We ran LDA on W on the Zn site in 2H-ZnSe (1 in 18) (remark: doubtful: it includes the strain energy of another functional's geometry) and found that its substitution energy is 5.50 eV. We ran PET-OMat-S (machine-learned potential) on Y on the Mo site in α-MoTe$_2$ (1 in 8) (remark: doubtful: it includes the strain energy of another functional's geometry) and found that its substitution energy is -0.38 eV. When Bi on the Ti site in ilmenite-type TiNiO$_3$ (1 in 8) is calculated with PBEsol (remark: not the ground state), the substitution energy is 7.31 eV. We ran PBEsol on Sn on the Sb site in NiCa$_6$Sb$_2$ in #189 (1 in 12) and found that its substitution energy is 0.96 eV. We ran r2SCAN on Te substituting for Bi in MgBi2O6 in P42/mnm (1 in 8) and found that its substitution energy is -1.14 eV. We ran PBEsol on Al on the Ni site in Zn$_5$NiPd in #123 (1 in 4) and found that its substitution energy is 0.80 eV. When Nb on the Ta site (site 2 of 2) in Ta$_2$ZrHfSe$_8$ in #8 (1 in 4) is calculated with HSE06 (remark: doubtful: it includes the strain energy of another functional's geometry), the substitution energy is -0.03 eV. When Pd on the Ni site in Zn$_8$Ni$_4$Y in #12 (1 in 8) is calculated with r2SCAN+rVV10, the substitution energy is -0.43 eV.